DFT results

DFT (r2SCAN) gives tetragonal FeNiV2 in P4/mmm, tetragonal an interband ε2 (3 eV) of 19 and an interband ε2 (5 eV) of 10.

DFT (r2SCAN) predicts that Sr2RhAl3 in P63/mmc has an interband ε2 (3 eV) of 11 and an interband ε2 (5 eV) of 5.6.

DFT (r2SCAN) predicts that rhombohedral Be17Nb2 in R-3m, rhombohedral has an interband ε2 (3 eV) of 14 and an interband ε2 (5 eV) of 12.

DFT (r2SCAN) gives hexagonal CuO3Y in P63cm, hexagonal an interband ε2 (3 eV) of 2.5 and an interband ε2 (5 eV) of 1.8.

r2SCAN+rVV10 gives ScPSe3 in R-3 an interband ε2 (3 eV) of 5.8 and an interband ε2 (5 eV) of 8.7.

DFT (r2SCAN) gives tetragonal B4NiPr in I4/mmm, tetragonal an interband ε2 (0.5 eV) of 50, an interband ε2 (0.75 eV) of 35, an interband ε2 (1 eV) of 22, an interband ε2 (1.25 eV) of 25, an interband ε2 (1.5 eV) of 24 and an interband ε2 (2 eV) of 16.

DFT (r2SCAN) predicts that tetragonal AuMn7N2 in P4/mmm, tetragonal has an interband ε2 (3 eV) of 14 and an interband ε2 (5 eV) of 8.5.

DFT (r2SCAN) predicts that SrIrAs2 in Cmcm has an interband ε2 (0.5 eV) of 56, an interband ε2 (0.75 eV) of 30, an interband ε2 (1 eV) of 20, an interband ε2 (1.25 eV) of 15, an interband ε2 (1.5 eV) of 13 and an interband ε2 (2 eV) of 11.

DFT (r2SCAN) predicts that orthorhombic Co2La7Zn2 in Cmmm, orthorhombic has an interband ε2 (0.5 eV) of 69, an interband ε2 (0.75 eV) of 44, an interband ε2 (1 eV) of 37, an interband ε2 (1.25 eV) of 28, an interband ε2 (1.5 eV) of 22 and an interband ε2 (2 eV) of 22.

DFT (r2SCAN) predicts that Sr3Cu2Zn4 in P-6m2 has an interband ε2 (0.5 eV) of 65, an interband ε2 (0.75 eV) of 25, an interband ε2 (1 eV) of 14, an interband ε2 (1.25 eV) of 16, an interband ε2 (1.5 eV) of 18 and an interband ε2 (2 eV) of 7.4.

DFT (r2SCAN) gives Y6SnP2S3 in C2/m an interband ε2 (3 eV) of 6.6 and an interband ε2 (5 eV) of 7.0.

DFT (r2SCAN) predicts that Y3Ir2PtZn3 in P-62m has an interband ε2 (0.5 eV) of 56, an interband ε2 (0.75 eV) of 59, an interband ε2 (1 eV) of 37, an interband ε2 (1.25 eV) of 39, an interband ε2 (1.5 eV) of 37 and an interband ε2 (2 eV) of 18.